Calculated properties

an O vacancy with added H near the interface of amorphous HfO2 on amorphous SiO2, 2.7 Å into the amorphous HfO2 from interface 1
functional: HSE06
remark: one site in one model; includes a wider rearrangement of the stack; a lower structure may be missing; not checked against measurements
E_bind (> 0 if bound) relative to interstitial H 3.8 Å into amorphous HfO2, EF at mid-gap (a-HfO2): -0.80 eV